DFT results

With rev-vdW-DF2, we obtain for SiH₄ adsorbed at 2.4 (CH₃)₃CN nm⁻² precoverage on the Si-terminated tetragonal MoSi₂(112) surface (lateral cell area: 1.65 nm²) a Si-H bond length within the adsorbate of 1.49 Å.

With DD-PBE0 on HSE06 geometries, we obtain for a substitutional La impurity at the Zr site complexed with a substitutional N impurity at the O site in zirconium orthosilicate (ZrSiO₄) in I4₁/amd (charge +1, spin 1/2, about C1 symmetry, nucleus: Zr with 7 O at 2.04 to 2.50 Å and 1 N at 2.26 Å, 2.26 Å from the atom with the most spin) (remark: a lower, rearranged state exists; the isotropic part lacks core polarization) an axial ⁹¹Zr hyperfine coupling b (A∥ = a + 2b) of -2.53 MHz.

Calculations on the aqueous cleavage of the Si-N bond of Si(OH)F2-NHSiH3 (a cluster model of silicon nitride) by two HF (3 further explicit waters, etchant at 1 mol/L, its parts already together, associative path) with r²SCAN-D4/SMD//B3LYP-D4 (remark: this method missed its lab check; ωB97M-V's Si-N barriers are far below those from measured etch rates) yield a Gibbs energy barrier at 25 °C (largest rise from the reactants or any minimum reached first) of 34.0 kJ/mol and a log10 of the Eyring rate per bond in s⁻¹ (25 °C, 1 mol/L of preassociated etchant) of 6.8.

Calculations on Ir migration by the vacancy mechanism in TiN in Fm-3m (on N's site, paired with a vacancy of N) with PBEsol on r²SCAN geometries (remark: not checked against measurements; activation energies built on it missed their lab check) yield a migration barrier (in all three dimensions) of 3.12 eV and a top of the highest hop in which the guest moves (above the lowest guest-vacancy pair) of 1.19 eV.

With r2SCAN, we obtain for cleavage through a sheet of interstitial B in the (10-10) plane of TaN in P-6m2 (WC-type structure, 2.95 B per nm² or 1 per 4 primitive cells of the plane, neutral cell, cut between atomic planes 1.70 Å apart, with N outermost on one side and Ta on the other) (remark: r2SCAN probably overstates the clean faces' magnetism) a rigid separation energy (at a rigid opening of 0.25 Å) of 0.814 J/m², a rigid separation energy (at a rigid opening of 0.45 Å) of 1.961 J/m², a rigid separation energy (at a rigid opening of 0.65 Å) of 3.089 J/m², a rigid separation energy (at a rigid opening of 0.9 Å) of 4.237 J/m², a rigid separation energy (at a rigid opening of 1.4 Å) of 5.295 J/m² and a rigid separation energy (at a rigid opening of 2.2 Å) of 5.709 J/m².

With r²SCAN on r²SCAN+rVV10 geometries, we obtain for a C atom (in CHO; bonded to H and O, and to O of the surface) of reacted HCOOH (split into OH (on Zn) and CHO (on O and Zn)) on hydroxylated wurtzite ZnO(0001), with 5.6 bridging OH per nm² (coverage 0.92 per nm²) (remark: the slab has an unscreened polarization field; other products may be lower) a Bader charge of C (ground state) of 1.67 e.

Calculations on Ir-site Ag at the [1-10] symmetric tilt Σ3 (112) grain boundary in CsCl-type IrAl (solute at the most compressed Ir site of the GB, 1 atom per 0.88 nm²) with r2SCAN (remark: not checked against measurements) yield a segregation energy from a substitutional site in bulk IrAl (negative if bound) of -0.10 eV.

Calculations on a substitutional Cl impurity at the O site complexed with a substitutional N impurity at the O site in monoclinic zirconium dioxide (charge +1, spin 1/2, on the O site with 3 Zr at a mean 2.09 Å and the O site with 3 Zr at a mean 2.09 Å, about C1 symmetry, nucleus: O with 4 Zr at 2.19 to 2.31 Å, 2.89 Å from the atom with the most spin) with PBEsol on HSE06 geometries (remark: this charge is never the stable one) yield an isotropic ¹⁷O hyperfine coupling a of -5.61 MHz, an axial ¹⁷O hyperfine coupling b (A∥ = a + 2b) of -3.23 MHz, a quadrupole coupling eQVzz/h of ¹⁷O of 0.75 MHz and a net spin on the atom (in its Voronoi cell) of 0.021 electrons.